When a Mo atom (bonded to 6 C) of intact adsorbed Mo(CO)6 on distorted cubic TaN(100) without adsorbates (coverage = 0.65/nm2) is calculated with r²SCAN ΔSCF on r²SCAN+rVV10 geometries (remark: not checked against measurements; the thin slab distorts; the surface is metastable, as it has a lower form; the slab is probably too thin, so it may be 0.4 eV off; less sure for a transition metal in a compound), the Mo 3d5/2 binding energy plus the adsorbate-free surface's work function minus the 3d5/2 binding energy of Mo bonded to 6 C in gaseous molybdenum hexacarbonyl is -3.44 eV, the initial-state part of the Mo 3d5/2 shift (relative to Mo bonded to 6 C in gaseous hexacarbonylmolybdenum, after adding the adsorbate-free surface's work function) is -1.04 eV and the final-state (screening) part of the Mo 3d5/2 shift (relative to Mo bonded to 6 C in gaseous hexacarbonylmolybdenum, after adding the adsorbate-free surface's work function) is -2.40 eV. We ran PBEsol ΔSCF on r²SCAN+rVV10 geometries on a Mo atom (in Cl3MoO; bonded to O and 3 Cl, and to Ni and Al of the surface) of reacted MoOCl4 (split into Cl3MoO (on Al and Ni) and Cl (on Al and Ni)) on bare NiAl(110) (coverage 1.08 per nm²) (remark: not checked against measurements; other products may be lower; less sure for a transition metal in a compound) and found that its Mo 3d5/2 XPS chemical shift with respect to Mo bound to O and 4 Cl in gas-phase MoOCl4, aligned to the vacuum level by adding the adsorbate-free surface's work function is -5.91 eV.